| compound | symmetry | system | functional | result |
|---|---|---|---|---|
| Cu2TaNbS6 | Pmc2_1 | under uniaxial strain of +1.6% in the [010] direction, other dimensions fixed | PET-OMAD-S (machine-learned potential) | E_strained − E_unstrained 1.007 meV per atom; uniaxial stress (+ tensile, − compressive) 1.019 GPa |
| HfTa2C3 | Immm | under biaxial strain of -1% in the (001) plane | r²SCAN | V/N 11.3 Å³ per atom |